infinite-layer SrCuO2 (P4/mmm), Ga substituting for Cu, 1 in 8 by DFT (r2SCAN) -> lattice constant a 3.929 Å, lattice constant c 3.435 Å, mean distance from the doped site to its 4 nearest neighbours 1.916 Å, change in volume per atom 0.782 %
BaPt2InSn (P21/m) by DFT (PBEsol) -> volume 23.8 Å³/atom